Computed values

atomic H adsorbed on Al-terminated θ-CuAl2(001) precovered with 21.9 Cu per nm², 1.46 nm² of surface per periodic cell | RPBE//rev-vdW-DF2 (remark: the same calculation in rev-vdW-DF2 missed its lab check on clean surfaces; the surface itself rearranges; the layer rearranges into a lower form than its reference; an adsorbed state may be short-lived; the layer is metastable) | ΔEf (vs. H2(g)) 0.83 eV | weakening of adsorption relative to the clean surface (positive if weaker) 0.86 eV
Si [Fd-3m], substitutional N on the Si site at the interstitial-type Frank partial dislocation, Burgers vector 1/3⟨111⟩, line along ⟨110⟩, fault plane (111), core structure: 5/7 ring, with every atom fourfold, one defect per 15.4 Å of line | r2SCAN (remark: this method missed its lab check) | defect–dislocation interaction energy at defect charge q = 0, with attraction counted as positive 2.43 eV | defect–dislocation interaction energy at defect charge q = +1, with attraction counted as positive 2.35 eV